| compound | system | functional | remark | segregation energy from its most stable form, off the lattice sites beside an empty Cu site, in bulk CuAl2 (negative if bound) (most stable site) [eV] |
|---|---|---|---|---|
| Cl substituting for Cu at the coincidence interface of Al-terminated θ-CuAl2(001) with Ti(0001) | solute coverage 1 atom per 1.08 nm², 3:15 coincidence cell, 15° rotation, Ti strained 0.1% and -3.6% | r²SCAN | not checked against measurements; an idealized interface, with no sites tried inside the Ti; the partner has distorted; may depend strongly on the coverage; the host has moments that may be an artifact; the interface was relaxed in a higher electronic state; the solute relaxes over 1 Å off that site | -2.42 |